Simulation summary

[r²SCAN+rVV10] melt-quenched amorphous Sb₃₆S₃₁Ge₂₂P₁₁ (remark: a learned potential made the glass): density = 4.508 g/cm³, Young's modulus = 32.1 GPa, mean coordination = 2.95, mean bond length = 2.531 Å, formation energy = -0.0287 eV/atom
[DFT (r2SCAN)] a-Fe₇₈P₂₂ (remark: a learned potential made the glass): density = 7.092 g/cm³, mean coordination = 12.2, mean bond length = 2.563 Å, formation energy = -0.128 eV/atom
[DFT (r2SCAN)] melt-quenched amorphous PbO-doped TiO₂ (19 mol% PbO) (remark: a learned potential made the glass): static dielectric constant = 28.3
[DFT (r2SCAN)] amorphous B50N50 at 2.735 g/cm³ (remark: a learned potential made the glass): static dielectric constant = 7.79
[r²SCAN+rVV10] amorphous C80B20 at 3.020 g/cm³ (remark: a learned potential made the glass): Young's modulus = 613 GPa, mean coordination = 3.87, mean bond length = 1.558 Å, formation energy = 0.545 eV/atom, pressure = 13 GPa
[hybrid DFT (HSE06)] melt-quenched amorphous As₀.₆Te₀.₂Se₀.₂ (remark: a learned potential made the glass): calculated gap without tail states = 1.67 eV
[r²SCAN+rVV10] melt-quenched amorphous Si₀.₄₅N₀.₅₅ (density 2.714 g/cm³) (remark: a learned potential made the glass): Young's modulus = 225 GPa, mean bond length = 1.785 Å, formation energy = -0.963 eV/atom, pressure = -8.2 GPa
[DFT (r2SCAN)] amorphous Hf58Zr36Ta6 oxide (remark: a learned potential made the glass): static dielectric constant = 20.7
[r²SCAN+rVV10] melt-quenched amorphous Se₄₈Te₄₇Sb₅ (remark: a learned potential made the glass): density = 5.200 g/cm³, Young's modulus = 17.5 GPa, mean coordination = 2.26, mean bond length = 2.643 Å, formation energy = 0.0748 eV/atom
[r²SCAN with HSE06's shift] melt-quenched amorphous Sb₄₅Te₂₆Si₂₄Se₅ (remark: a learned potential made the glass): refractive index at 1550 nm = 4.757
[DFT (r2SCAN)] melt-quenched amorphous TiO₂-PbO (36 mol% PbO, balance TiO₂) (remark: a learned potential made the glass): static dielectric constant = 28.8
[r²SCAN with HSE06's shift] melt-quenched amorphous Si₃₈S₃₃Se₂₉ (remark: a learned potential made the glass): refractive index at 1550 nm = 2.058
[DFT (r2SCAN)] a-W₅₉B₂₆Mo₁₅ (remark: a learned potential made the glass): density = 15.33 g/cm³, mean coordination = 11.9, mean bond length = 2.690 Å, formation energy = 0.126 eV/atom
[r²SCAN with HSE06's shift] melt-quenched amorphous Sb₅₅Te₃₀P₁₅ (remark: a learned potential made the glass): refractive index at 1550 nm = 5.718
[DFT (r2SCAN)] a-Mo₀.₆Nb₀.₄ (remark: a learned potential made the glass): density = 9.220 g/cm³, mean coordination = 13.0, mean bond length = 2.943 Å, formation energy = 0.250 eV/atom
[r²SCAN+rVV10] melt-quenched amorphous Ta₂O₅-La₂O₃-HfO₂ (34.2 mol% La₂O₃ and 19.8 mol% HfO₂, balance Ta₂O₅) (remark: a learned potential made the glass): density = 7.373 g/cm³, Young's modulus = 83.0 GPa, mean coordination of the cations = 6.42, mean bond length = 2.219 Å, formation energy = -3.41 eV/atom
[DFT (r2SCAN)] melt-quenched amorphous Se₆₁Sb₂₁Ge₁₃Ag₅ (remark: a learned potential made the glass): static dielectric constant = 18.4
[r²SCAN+rVV10] amorphous Sn79Hf21 oxide (remark: a learned potential made the glass): density = 7.196 g/cm³, Young's modulus = 141 GPa, mean coordination of the cations = 6.02, mean bond length = 2.078 Å, formation energy = -2.16 eV/atom
[a learned potential] melt-quenched amorphous Si₀.₃₇Y₀.₃₆Al₀.₂₇O₁.₂₃N₀.₃₁: density = 3.769 g/cm³, number density = 78.09 atoms/nm³, mean coordination of the cations = 4.988
[r²SCAN+rVV10] melt-quenched amorphous Si₀.₇₁La₀.₂₉O₀.₇₄N₀.₇₄ (remark: a learned potential made the glass): density = 4.088 g/cm³, Young's modulus = 119 GPa, mean coordination of the cations = 4.91, mean bond length = 2.071 Å, formation energy = -2.23 eV/atom
[r²SCAN with HSE06's shift] amorphous Si86Al14 oxynitride with 86% N (remark: a learned potential made the glass): calculated Tauc gap = 4.75 eV, refractive index at 633 nm = 1.973
[r²SCAN+rVV10] melt-quenched amorphous Si₀.₃₈Al₀.₃₇Zr₀.₂₅O₀.₇₃N₀.₇₃ (remark: a learned potential made the glass): density = 3.697 g/cm³, Young's modulus = 156 GPa, mean coordination of the cations = 4.58, mean bond length = 1.903 Å, formation energy = -2.21 eV/atom
[r²SCAN with HSE06's shift] amorphous Zn72In28 oxide (remark: a learned potential made the glass): refractive index at 633 nm = 2.167
[DFT (r2SCAN)] amorphous Si50K30B13Na7 oxide (remark: a learned potential made the glass): static dielectric constant = 5.53
[r²SCAN+rVV10] melt-quenched amorphous In₀.₂Ge₀.₂Sb₀.₃S₀.₃ (remark: a learned potential made the glass): density = 5.242 g/cm³, Young's modulus = 39.6 GPa, mean coordination = 3.39, mean bond length = 2.678 Å, formation energy = -0.166 eV/atom
[r²SCAN+rVV10] amorphous Ge16P15Se35Te34 (remark: a learned potential made the glass): density = 4.617 g/cm³, Young's modulus = 17.7 GPa, mean coordination = 2.52, mean bond length = 2.482 Å, formation energy = -0.0110 eV/atom
[r²SCAN with HSE06's shift] amorphous Si27Ag15S58 (remark: a learned potential made the glass): refractive index at 1550 nm = 2.188
[r²SCAN+rVV10] amorphous Bi50Ta41Hf9 oxide (remark: a learned potential made the glass): density = 8.408 g/cm³, Young's modulus = 69.8 GPa, mean coordination of the cations = 5.67, mean bond length = 2.151 Å, formation energy = -2.40 eV/atom
[r²SCAN+rVV10] amorphous Zn66In34 oxide (remark: a learned potential made the glass): density = 6.092 g/cm³, Young's modulus = 94.6 GPa, mean coordination of the cations = 4.61, mean bond length = 2.053 Å, formation energy = -1.62 eV/atom
[r²SCAN+rVV10] melt-quenched amorphous Si₀.₇₇Al₀.₂₃O₁.₃₇N₀.₃₄ (remark: a learned potential made the glass): density = 2.576 g/cm³, Young's modulus = 110 GPa, mean coordination of the cations = 4.06, mean bond length = 1.686 Å, formation energy = -2.55 eV/atom
[r²SCAN with HSE06's shift] melt-quenched amorphous Se₄₉S₂₉As₂₂ (remark: a learned potential made the glass; this method failed a lab check: Tauc gap, between like materials): calculated Tauc gap = 1.73 eV
[r²SCAN+rVV10] melt-quenched amorphous Si₀.₈B₀.₂O₀.₅₈N₀.₈₈ (remark: a learned potential made the glass): density = 2.672 g/cm³, Young's modulus = 163 GPa, mean coordination of the cations = 3.80, mean bond length = 1.660 Å, formation energy = -1.67 eV/atom